DFT results

We ran r²SCAN on Al on Ga's site next to C on O's site in beta-Ga2O3 (space group C2/m) (remark: Al_Ga–C_O(+4) has rearranged away from the named sites; Al_Ga–C_O(+2) has rearranged away from the named sites; the host may rearrange around Al_Ga–C_O(+2)) and found that its (4+/2+) defect level above the top of the valence band is 1.29 eV.
When Li on Sr's site in Sr2ZnBiP (space group P21/m) (site 2e at 0.19 0.25 0.39) is calculated with HSE, the (0/-) defect level above the top of the valence band is 0.00 eV and the (0/-) defect level below the bottom of the conduction band is 0.84 eV.